Computed values

- isolated W adatom on 2 ML of pseudomorphic Zn on Cu(111): r²SCAN+rVV10 (remark: this method missed its lab check on metal adatoms; probably depends on the cell's size; functionals disagree on its spin; the added element's arrangement is assumed; one such structure, met by chance) atomic adsorption energy with respect to the isolated atom, once incorporated into or reconstructing the surface -2.948 eV
- single tungsten adatom at an A-type step, with its square microfacet, on Zr(0001): PBEsol (remark: the same calculation in r2SCAN+rVV10 missed its lab check on metal adatoms; one such structure, met by chance) atomic adsorption energy with respect to the isolated atom, once incorporated into or reconstructing the surface -8.007 eV
- C adatom on bare RuO2(110): rev-vdW-DF2 (remark: not checked against measurements; one such structure, met by chance) atomic adsorption energy with respect to the isolated atom, once incorporated into or reconstructing the surface -7.870 eV